Simulation summary

Os on Ge's site in rutile GeO2 (P42/mnm) (charge 0, spin 1, about D2h symmetry, nucleus: Os with 6 O at 1.95 to 1.97 Å, part of the defect and with the most spin) was studied in HSE06 (remark: transition-metal guests' couplings missed their lab check; much of the isotropic part may be the PAW potential's error; the PAW potential made test molecules' isotropic parts too large; the orbital term is left out, and may be large; the isotropic part lacks core polarization; in a test radical the isotropic part was over 25% off the all-electron value), where its principal ¹⁸⁹Os hyperfine coupling constant (smallest in magnitude) equals -278 MHz, its principal value of A(¹⁸⁹Os) of intermediate magnitude equals -408 MHz and its largest-magnitude principal value of A(¹⁸⁹Os) equals -410 MHz.